tetragonal HfTi₂Sr₃O₉ (P4/mmm, #123) (+1.5% biaxial strain in the (001) plane) was studied in GGA-PBE, where its unit-cell edge length a equals 4.086 Å, its c equals 11.89 Å, its density ρ equals 5.700 g/cm3, its mean nearest-neighbour (NN) spacing equals 2.154 Å, its d_min(O–first shell) equals 1.919 Å and its d_max from O to its first coordination shell equals 2.085 Å.
VMn3O8 (Pmmm) (+0.5% biaxial strain in the (010) plane) was studied in GGA-PBE, where its unit-cell edge length a equals 2.876 Å, its lattice parameter b equals 6.302 Å, its c equals 6.385 Å, its density ρ equals 4.933 g/cm3, its mean nearest-neighbour (NN) spacing equals 1.902 Å and its d_min(O–first shell) equals 1.894 Å.